Simulation summary

gallium diffusion along the Σ5 (310)[001] symmetric tilt grain boundary in fcc gold
functional: RPBE
remark: the same calculation in r2SCAN missed its lab check
substitutional Ga energy relative to the most stable Ga site there: 0.00 eV
energy of the Ga–vacancy complex on Au sites above the most stable Ga configuration there: 0.21 eV
Ga interstitial(cy) energy relative to the Ga ground-state configuration there: 0.22 eV